First-principles data

r²SCAN+D3(BJ) predicts that Al6 B1 Ga1 P8 (space group #1) (remark: doubtful: it includes the strain energy of another functional's geometry) has a mixing enthalpy with respect to Cc GaAl$_{3}$P$_{4}$ and Cc BAl$_{3}$P$_{4}$ of 5.427 meV atom⁻¹.